Calculated properties

compound, space group, case, experiment, theory, remark, enthalpy of formation [eV atom⁻¹]
Ni4Fe3Pt, "I4/mmm, #139", -, -, DFT (PBEsol), -, -0.1
Sn2Si3CGe4, "Imm2, #44", -, -, PBE+D3, -, 0.3
2H-WSSe, "P6_3mc, #186", -, -, r2SCAN+rVV10, doubtful: it includes the strain energy of another functional's geometry, -0.8
Cd3Hg2S4Se, "R3m, #160", -, -, DFT (PBE), -, -0.4
CaZn2Sb2, "P-3m1, #164", -, -, DFT (PBE), doubtful: it includes the strain energy of another functional's geometry, -0.4
Bi2Sb4Se6Te3, C2/m, "sheet, 1 layer", -, r2SCAN meta-GGA, doubtful: it includes the strain energy of another functional's geometry, -0.2
AgRu, "P-6m2, #187", -, -, PET-OMat-S (machine-learned potential), -, 0.6
4H-PbI2, P63mc, -, "PbI2 (CdI2 type, P-3m1): formation enthalpy = -41.85 kcal/mol (298 K)", r2SCAN+rVV10, -, -1.0
Al5InAs5P, "Cm, #8", -, -, DFT (PBE), -, -0.5
In2Ga6TeSe7, P3m1, -, -, PBE+D3(BJ), -, -0.5
Ga8Se7S, "P3m1, #156", -, -, PBE+D3(BJ), -, -0.6
Na3LiCr2O8, "Amm2, #38", -, -, DFT (PBEsol), -, -2.0